crystal, case, functional, remark, Gibbs energy ΔG of the post-reactive complex relative to the reactants at infinite separation (25 °C) [kJ mol⁻¹]
F⁻ attack on a TaO(OH)2-OTaO(OH)2 cluster representing Ta2O5 with Ta–O bond rupture in aqueous medium, "explicit solvation by 6 further H2O, 1 mol dm⁻³ etchant, mechanism in which the metal first coordinates the new ligand", r2SCAN-D4/SMD//B3LYP-D4, "this method missed its lab check; includes the metal's uptake of water; the metal may hold too few waters; forms with a further bridge, which can be much lower, were left out", -103.7